Task: estimate the HSE06 ΔSCF on r²SCAN+rVV10 geometries result for a surface Si atom (bonded to 3 Si, and to S of the adsorbate; 0.5 Å below the adsorbate-free surface's top heavy atom) beside intact adsorbed H2S on clean Si(100)-p(2×2) with buckled dimers (adsorbate coverage of 0.85 per nm²) (remark: its lab check passed, but had no case like this; at best metastable, as a reacted form is lower).
Answer: Si 2p3/2 XPS peak position on a binding-energy scale zeroed at the adsorbate-free surface's vacuum level and calibrated with one measured line 105.04 eV and Si 2p3/2 binding energy shift relative to the substrate peak 0.74 eV